{"compound": "gas-phase oxidative addition of SiH2Cl2 to Ir(CH2CHCH2)(CO)2 to form Ir(CH2CHCH2)(SiH2Cl)Cl(CO)2", "method": "ωB97X-D3(BJ)", "remark": "the path may end in a higher isomer of the product", "q_Hirshfeld(Ir) in the product [e]": 0.13}
{"compound": "gas-phase Ir(hfac)(CO) + HI oxidative addition yielding IrH(hfac)I(CO)", "system": "hfac: hexafluoroacetylacetonate", "method": "ωB97X-D3(BJ)", "q_Hirshfeld(Ir) in the product [e]": 0.24}